ordered PtCd₀.₅Zn₀.₅ [No. 123], single-crystalline, (100) top surface, in-plane current with I ⟂ [010], specularity parameter p = 0 at all surfaces
functional: r²SCAN + a Boltzmann size-effect model
remark: not checked against measurements; its bulk resistivity comes from a calculation that missed its lab check
resistivity of a 5 nm wide square wire at 295 K: 22.8 uOhm cm
resistivity of a 10 nm wide square wire at 295 K: 12.8 uOhm cm
resistivity of a 20 nm wide square wire at 295 K: 7.73 uOhm cm

NiSi [No. 59], orientation average, monocrystalline, completely diffuse surface scattering, lattice constant a < b
functional: RPBE + a Boltzmann size-effect model
remark: not checked against measurements; its bulk resistivity comes from a calculation that missed its lab check
resistivity of a 5 nm wide square wire at 295 K: 37.4 uOhm cm
resistivity of a 10 nm wide square wire at 295 K: 24.0 uOhm cm
resistivity of a 20 nm wide square wire at 295 K: 17.2 uOhm cm
resistivity of a 50 nm wide square wire at 295 K: 13.2 uOhm cm